Computed values

In experiments on HfS3 (P21/m), the optical gap is 2.8 eV (ZrSe3 type, optical absorption).
Task: estimate the HSE06 result for hafnium trisulfide (HfS₃) in No. 11.
Answer: computed widest gap near the Fermi level 1.971 eV and computed gap between filled and empty levels 1.971 eV